an Al2 Au1 Sc3(110) slab (P4/mmm) (thickness t = 12.0 Å) was studied in DFT (r2SCAN), where its average distance from each atom to its closest neighbor equals 2.874 angstrom, its distance between the top and bottom atomic planes of the slab equals 9.964 angstrom and its shortest interatomic distance d_min equals 2.752 angstrom. Within DFT (LDA), ordered AgCdGaTe0.5Se2.5 (P1) (remark: doubtful: it includes the strain energy of another functional's geometry) is found to have an excess enthalpy over a mechanical mixture of Cc AgCdGaTe3 and Cc AgCdGaSe3 of 0.112 meV per atom. Within DFT (PBEsol), an ordered YCuGe0.5Sn0.5(11-20) slab (P3m1) (thickness t = 6.5 Å) is found to have a DOS near E_F (about ±0.2 eV) of 0.640 states/eV per atom. Sc-site In (In_Sc) (14-fold site) in Sc3 Se1 (Pnma) (substitution level 1/24) was studied in rev-vdW-DF2 (remark: doubtful: it includes the strain energy of another functional's geometry), where its energy of substitution equals -0.04 eV.